Compound	Case	Method	Remark	log10(k/s⁻¹) from the adsorbed state at 400 °C
non-crystalline SiO2 with 4.1 surface OH groups per square nanometer	reaction O-[C8H11O2Si]* + MoO2Cl2 → O-MoOCl2(O[C8H11O2Si])* at a full inhibitor layer of trimethoxy(phenyl)silane (bound by SiPh(OMe)3 + H* → SiC8H11O2* + CH4O; 2.1 per nm²), less one molecule per cell,, 1.45 nm² cell, gas at 10 Pa	transition-state theory on optB88-vdW//r²SCAN+rVV10	not checked against measurements; one patch of a glass that a learned potential made; the reference layer relaxed to a lower form; the slab has a lower form; with estimated vibrations	-1.2